Computed values

formula & symmetry & case & theory & remark & electron affinity (EA) [eV] \\
\hline
GaN$_4$PZn$_2$(100) & I-4, No. 82 & t$_{film}$ = 8.9 Å & GGA-PBEsol & - & 5.49 \\
LaO$_2$(010) & Immm, No. 71 & t$_{film}$ = 13.2 Å & r2SCAN+rVV10 & - & 1.46 \\
powellite (CaMoO$_4$) & - & (001) face, t$_{film}$ = 11.3 Å & r²SCAN & - & 4.01 \\
Pt$_3$Se$_7$TeTi & Cm, No. 8 & ultrathin sheet, 2-layer & HSEsol & doubtful & 5.20 \\
AsIn$_5$N$_2$Sb$_2$(010) & Cm, No. 8 & t$_{film}$ = 8.0 Å & GGA-PBEsol & - & 4.35 \\
BrFSn & P2$_1$/m, No. 11 & ultrathin sheet, 1L & r2SCAN+rVV10 & - & 2.79 \\
ordered InP$_{0.5}$As$_{0.25}$Sb$_{0.25}$(11-20) & P3m1, No. 156 & t$_{film}$ = 8.6 Å & HISS & - & 3.64 \\
Ge$_2$Si(100) & P2$_1$, No. 4 & slab thickness 11.7 Å, H-passivated & GGA-PBEsol & - & 3.88 \\